Calculations on the Co-rich antiphase boundary on (1 1 1) with displacement vector 1/2[1 0 0] in fluorite CoSi2 with DFT (PBEsol) (remark: not checked against measurements) yield an anti-phase boundary energy with μ_Si set to that of elemental silicon of 0.506 J m⁻².
Calculations on the fault with a displacement of approximately [0.67 -0.67 0.5] that started as the 1/2[1 -1 1] antiphase boundary on the (1 1 0) plane of CsCl-type IrAl with DFT (PBEsol) (remark: not checked against measurements; it slid to another displacement vector as it relaxed) yield an anti-phase boundary energy of 0.527 J m⁻².
Calculations on the Al-rich antiphase boundary on (1 1 1) with displacement vector 1/2[1 -1 1] in CsCl-type NiAl with r2SCAN meta-GGA (remark: not checked against measurements) yield an anti-phase boundary energy with μ_Al set to that of elemental aluminum of 0.290 J m⁻².
With RPBE, we obtain for the Mo-rich antiphase boundary on (0 0 1) with displacement vector 1/3[0 0 -1] in C11b MoSi2 (remark: not checked against measurements) an anti-phase boundary energy with μ_Si set to that of elemental silicon of 2.008 J m⁻².